Computed values

At the DFT-PBEsol level, Al<sub>8</sub>P<sub>4</sub>As<sub>3</sub>Sb [P3m1] (-0.75% axial strain in the [11-20] direction) shows a ΔE vs. the undeformed cell of 0.433 meV per atom and a stress along the uniaxial loading direction (positive for tension) of -0.832 GPa.
At the GAM level, Ca<sub>2</sub>SiTe<sub>4</sub> [I-42m] shows a volume per atom of 44.6 Å³ per atom.
According to DFT (LDA), Cs2CdZrO4 [I-4] has a computed energy gap of 2.95 eV.
At the DFT (r2SCAN) level, ZrTaC [R3m] shows a ρλ figure of merit for basal-plane transport of 12.74 10⁻¹⁶ Ω m² and a bulk resistivity × MFP, c direction of 8.099 10⁻¹⁶ Ω m².
According to DFT (r2SCAN), MgZrRuAg [P4mm] (with the lattice vectors of MgZrRuRh) has a mean density of states in a window of roughly ±0.2 eV centred on E<sub>F</sub> of 0.527 states/eV per atom, a Fermi-surface average of v<sub>F</sub> of 4.086 10⁵ m/s, a direction-averaged Drude plasma frequency of 4.536 eV, an ab-plane unscreened plasma frequency of 4.302 eV, a ħω_p,c of 4.971 eV and an orientation-averaged ρλ product of 13.17 10⁻¹⁶ Ω m².
At the hybrid DFT (HSE06) level, Ti2ZnAl [P4/mmm] shows a lowest zone-center optical phonon frequency (negative if imaginary) of 154.7 1/cm.
According to optB86b-vdW, Hf<sub>2</sub>AgNi<sub>3</sub>Al<sub>2</sub> [P-4m2] has a mean density of states in a window of roughly ±0.2 eV centred on E<sub>F</sub> of 0.636 states/eV per atom.
According to DD-RSH-CAM, LuScS<sub>2</sub>BrCl [Pmm2] has a computed energy gap of 4.08 eV.